## Ti₆Sb₂S [P-62m]
r²SCAN results
mean Bader basin volume (Ti): 12.7 Å³
mean Bader basin volume (Sb): 29.1 Å³
mean Bader basin volume (S): 19.3 Å³

## KCoTiSe₃ [P2₁/m]
r²SCAN results
mean Bader basin volume (K): 21.4 Å³
mean Bader basin volume (Co): 13.2 Å³
mean Bader basin volume (Ti): 9.9 Å³
mean Bader basin volume (Se): 31.5 Å³

## La₂Pd₂Al [P4/mbm]
r²SCAN results
mean Bader basin volume (La): 22.3 Å³
mean Bader basin volume (Pd): 25.2 Å³
mean Bader basin volume (Al): 24.5 Å³

## MgTiRhGa [F-43m]
r²SCAN results
mean Bader basin volume (Mg): 5.3 Å³
mean Bader basin volume (Ti): 11.5 Å³
mean Bader basin volume (Rh): 24.6 Å³
mean Bader basin volume (Ga): 18.2 Å³